Computed values

Crystal  Space group  Case  Method  Electronic DOS in a window of about ±0.4 eV centered on the Fermi energy [states/eV per atom]
ZrZn$_3$  P6$_3$/mmc, hexagonal  neutral zirconium vacancy defect, 24 atoms/cell  DFT-LDA  0.440
Ag$_2$SnBiTe$_4$  P2/m, monoclinic  antimony substituting for bismuth, site fraction 1/4  DFT (PBEsol)  0.336